N on Si's site with added H near the interface of SiO2 on Si0.75Ge0.25(001) strained to Si, in the Si0.75Ge0.25, 3.8 Å away from interface 1 by r2SCAN (remark: one site in one model; not checked against measurements) => energy required to remove the H atom to a free neutral atom at fixed defect charge -1 2.30 eV
aluminum substituting for silicon with added hydrogen close to the interface between SiO2 and Si(001), Si side of interface 1, d = 3.6 Å by r2SCAN (remark: one site in one model; not checked against measurements) => energy gained on binding a free hydrogen atom when the Fermi level lies at the valence band maximum of silicon 2.46 eV, binding energy Eb with respect to a free H atom (EF at Si mid-gap, Eb > 0 if bound) 2.08 eV, binding energy referenced to a single H atom in vacuum (n-type limit with EF at the Si CBM, positive for exothermic binding) 1.70 eV
an O vacancy with added H near the interface of amorphous La2O3 on amorphous SiO2, 2.4 Å into the amorphous La2O3 from interface 1 by r2SCAN (remark: one site in one model; a lower structure may be missing; the passivant doesn't stay bonded at the defect; an unsure charge correction; its depth differs with its charge; not checked against measurements) => binding energy of H relative to a free H atom (positive if bound), Fermi level at the VBM of amorphous La2O3 5.13 eV, E_bind of H (isolated-atom reference, positive = stable against loss of the atom), EF at mid-gap of amorphous La2O3 3.27 eV
substitutional carbon (C_O) with additional hydrogen near the a-Al2O3/a-InGaZn4O7 heterointerface, 1.9 angstroms inside the InGaZn4O7 (amorphous) from interface 1 by HSE06 (remark: one site in one model; includes a wider rearrangement of the stack; an unsure charge correction; the passivant doesn't stay bonded at the defect; not checked against measurements) => binding energy of H relative to a free H atom (positive if bound), Fermi level at the VBM of amorphous InGaZn4O7 4.89 eV, E_bind of H (isolated-atom reference, positive = stable against loss of the atom), EF at mid-gap of amorphous InGaZn4O7 3.65 eV
an O vacancy with added H near the interface of Al2O3 on In-terminated InAs(001), 0.4 Å into the amorphous Al2O3 from interface 1, the upper cation-terminated (001) face of InAs against Al2O3 by HISS (remark: one site in one model; includes a wider rearrangement of the stack; a lower structure may be missing; the passivant doesn't stay bonded at the defect; its depth differs with its charge; not checked against measurements) => binding energy relative to an isolated H atom (positive if bound) with the Fermi level at the valence band maximum of InAs 2.49 eV, energy released on binding a free H atom with the Fermi level in the middle of the InAs band gap 2.21 eV
Si DB (N_3 back-bonds) with added H near the Si3N4/GaN(1-100) interface, 5.0 angstroms inside the Si3N4 (amorphous) from interface 2 by HSE06 (remark: one site in one model; a lower structure may be missing; not checked against measurements) => binding energy with respect to free atomic hydrogen for a Fermi level at the GaN conduction-band edge (positive means favourable) 3.37 eV
substitutional nitrogen (N_O) with additional hydrogen near the a-HfO2/a-InGaZn4O7 heterointerface, 0.5 angstroms inside the InGaZn4O7 (amorphous) from interface 1 by HISS (remark: one site in one model; the defect moves or rebonds away from this site; the passivant doesn't stay bonded at the defect; a nearby site is lower; a lower state of another sort isn't counted; includes a wider rearrangement of the stack; its depth differs with its charge; not checked against measurements) => energy required to remove the H atom to a free neutral atom at fixed defect charge +4 3.72 eV
substitutional carbon (C_O) with additional hydrogen near the a-HfO2/a-In2O3 heterointerface, 6.4 angstroms inside the In2O3 (amorphous) from interface 1 by HSE06 (remark: one site in one model; includes a wider rearrangement of the stack; an unsure charge correction; its depth differs with its charge; not checked against measurements) => binding energy of H relative to a free H atom (positive if bound), Fermi level at the VBM of amorphous In2O3 5.59 eV, E_bind of H (isolated-atom reference, positive = stable against loss of the atom), EF at mid-gap of amorphous In2O3 4.57 eV, hydrogen binding energy (positive when bound, relative to the free atom) for EF at the bottom of the conduction band of amorphous In2O3 3.56 eV
an O vacancy with added H near the interface of amorphous HfO2 on amorphous InGaZnO4, 0.8 Å into the amorphous InGaZnO4 from interface 1 by HISS (remark: one site in one model; a nearby site is lower; a lower state of another sort isn't counted; includes a wider rearrangement of the stack; a lower structure may be missing; the passivant doesn't stay bonded at the defect; not checked against measurements) => energy required to remove the H atom to a free neutral atom at fixed defect charge +2 0.33 eV, binding energy of H relative to a free H atom (positive if bound), Fermi level at the VBM of amorphous InGaZnO4 6.52 eV, E_bind of H (isolated-atom reference, positive = stable against loss of the atom), EF at mid-gap of amorphous InGaZnO4 4.75 eV, hydrogen binding energy (positive when bound, relative to the free atom) for EF at the bottom of the conduction band of amorphous InGaZnO4 2.97 eV
H-decorated O vacancy near the interface of amorphous Al2O3 on amorphous InGaZnO4, 1.2 angstroms inside the Al2O3 (amorphous) from interface 1 by HISS (remark: one site in one model; the defect moves or rebonds away from this site; a lower structure may be missing; the passivant doesn't stay bonded at the defect; includes a wider rearrangement of the stack; its depth differs with its charge; not checked against measurements) => energy required to remove the H atom to a free neutral atom at fixed defect charge +2 0.98 eV, E_bind of H (isolated-atom reference, positive = stable against loss of the atom), EF at mid-gap of amorphous InGaZnO4 4.17 eV, hydrogen binding energy (positive when bound, relative to the free atom) for EF at the bottom of the conduction band of amorphous InGaZnO4 2.39 eV
a Zn vacancy with added H near the interface of amorphous Al2O3 on ZnO(11-20), 2.3 Å into the ZnO from interface 1 by HSE06 (remark: one site in one model; the defect moves or rebonds away from this site; not checked against measurements) => energy required to remove the H atom to a free neutral atom at fixed defect charge +2 4.70 eV, binding energy relative to an isolated H atom (positive if bound) with the Fermi level at the valence band maximum of ZnO 4.70 eV
substitutional carbon (C_O) with additional hydrogen near the a-HfO2/a-In3GaZn2O8 heterointerface, 0.5 angstroms inside the In3GaZn2O8 (amorphous) from interface 1 by HSE06 (remark: one site in one model; not checked against measurements) => energy required to remove the H atom to a free neutral atom at fixed defect charge -1 4.12 eV
V_O+H near the SiO2/4H-SiC polar-face interfaces, 2.6 Å into a-SiO2 from interface 1 (a-SiO2 on Si-face (0001) 4H-SiC) by HISS (remark: one site in one model; the passivant doesn't stay bonded at the defect; not checked against measurements) => energy required to remove the H atom to a free neutral atom at fixed defect charge 0 2.44 eV, energy required to remove the bound H as a free atom when the Fermi level lies at the 4H-SiC valence band maximum (VBM) 2.20 eV, energy released on binding a free H atom with the Fermi level in the middle of the 4H-SiC band gap 2.44 eV, H binding energy Eb (free-atom reference, positive if bound, EF at the 4H-SiC CBM) 3.09 eV
substitutional carbon (C_O) with additional hydrogen near the a-SiO2/a-InGaZnO4 heterointerface, 6.7 angstroms inside the InGaZnO4 (amorphous) from interface 2 by r2SCAN (remark: one site in one model; includes a wider rearrangement of the stack; an unsure charge correction; its depth differs with its charge; the passivant doesn't stay bonded at the defect; a nearby site is lower; a lower state of another sort isn't counted; not checked against measurements) => binding energy of H relative to a free H atom (positive if bound), Fermi level at the VBM of amorphous InGaZnO4 4.34 eV, E_bind of H (isolated-atom reference, positive = stable against loss of the atom), EF at mid-gap of amorphous InGaZnO4 3.59 eV, hydrogen binding energy (positive when bound, relative to the free atom) for EF at the bottom of the conduction band of amorphous InGaZnO4 2.83 eV
V_O–H pair near the orthorhombic Hf0.5Zr0.5O2(100)/amorphous SiO2 heterointerface, located 3.0 Å inside the orthorhombic Hf0.5Zr0.5O2 layer from interface 1 by r2SCAN (remark: one site in one model; not checked against measurements) => energy required to remove the H atom to a free neutral atom at fixed defect charge +1 3.68 eV, energy required to remove the H atom to a free neutral atom at fixed defect charge 0 2.95 eV
substitutional carbon (C_O) with additional hydrogen near the a-HfO2/a-InGa3Zn2O8 heterointerface, 6.8 angstroms inside the InGa3Zn2O8 (amorphous) from interface 2 by HISS (remark: one site in one model; includes a wider rearrangement of the stack; an unsure charge correction; its depth differs with its charge; not checked against measurements) => energy required to remove the H atom to a free neutral atom at fixed defect charge +4 2.20 eV